PBE run on monoclinic Al₂Ga₂N₂AsP (Pm, monoclinic) finished: mean atomic volume = 16.5 Å³ per atom